Pb5SnS5Se [P3m1] was studied in DFT (PBEsol), where its unit-cell parameter a equals 4.175 Å, its lattice parameter c equals 20.48 Å, its crystallographic density Dx equals 7.487 g cm⁻³ and its average nearest-neighbor distance ⟨dNN⟩ equals 2.930 Å. Ga2TaSbO8 [No. 65] (pressure: 6 GPa) was studied in hybrid DFT (HSE06), where its unit-cell parameter a equals 6.368 Å, its unit cell dimension b equals 6.538 Å, its lattice parameter c equals 6.085 Å, its crystallographic density Dx equals 7.473 g cm⁻³, its average nearest-neighbor distance ⟨dNN⟩ equals 1.960 Å and its smallest first-neighbour distance of gallium equals 1.960 Å.